First-principles data

Crystal  Space group  System  Functional  Smallest-magnitude principal component of the carbon-13 HFC tensor [MHz]  ¹³C hyperfine principal value A_2 (intermediate in magnitude) [MHz]  Largest-magnitude principal value of the ¹³C hyperfine tensor [MHz]  Core spin-polarisation contribution to the ¹³C Fermi contact term [MHz]
4H-SiC  P63mc  Ga on Si's site, 4H polytype, charge 0, spin 1/2, on the hexagonal site of Si, about C1 symmetry, nucleus: C with 4 Si at 1.89 to 1.90 Å, 6.27 Å from the atom with the most spin  HSE06  -1.57  -1.65  21.0  -8.67
C  Fd-3m  substitutional Cr atom (CrC), charge -1, spin 1/2, about D2d symmetry, nucleus: C with 4 C at 1.54 to 1.56 Å, 2.95 Å from the atom with the most spin, mean of 8 alike  HSE06  0.13  -2.11  -2.29  0.14